First-principles data

When Y2Ru2Ge [No. 15] is calculated with DFT (r2SCAN), the plasma frequency is 1.70 eV, the rms Fermi velocity is 3.46 ×10⁵ m/s, the resistivity times mean free path is 63.1 ×10⁻¹⁶ Ω m², the lowest plasma frequency is 1.38 eV, the highest plasma frequency is 1.98 eV and the resistivity times mean free path along best axis is 49.3 ×10⁻¹⁶ Ω m².